{"compound": "Al4NSb3", "space_group": "Cm", "method": "TASK", "density of states within about 0.2 eV of the Fermi level [states/eV per atom]": 0.036}
{"compound": "ordered Hf0.2Ti0.8N", "space_group": "Immm", "method": "LDA", "density of states within about 0.2 eV of the Fermi level [states/eV per atom]": 0.412}
{"compound": "TaIr7", "space_group": "Fm-3m", "method": "LDA", "density of states within about 0.2 eV of the Fermi level [states/eV per atom]": 0.816}
{"compound": "molybdenum diphosphide", "space_group": "Cmc2_1", "system": "9 GPa", "method": "HISS", "density of states within about 0.2 eV of the Fermi level [states/eV per atom]": 0.105}
{"compound": "La2PdZnSb2O2", "space_group": "P-4m2", "method": "HSE06", "density of states within about 0.2 eV of the Fermi level [states/eV per atom]": 0.176}
{"compound": "Pt4NiCu3", "space_group": "P4/mmm", "system": "uniaxial strain ε = +1.5% along [100]", "method": "HSE06", "density of states within about 0.2 eV of the Fermi level [states/eV per atom]": 0.336, "spin polarisation near the Fermi level [%]": -8.20, "largest spin moment on one atom [μB]": 1.332}
{"compound": "NbWMoSe6", "space_group": "Cm", "method": "r2SCAN+D3(BJ)", "density of states within about 0.2 eV of the Fermi level [states/eV per atom]": 0.391}
{"compound": "ZrMnPd6", "space_group": "P4/mmm", "method": "HSE06", "density of states within about 0.2 eV of the Fermi level [states/eV per atom]": 0.293, "spin polarisation near the Fermi level [%]": -8.53, "largest spin moment on one atom [μB]": 4.539}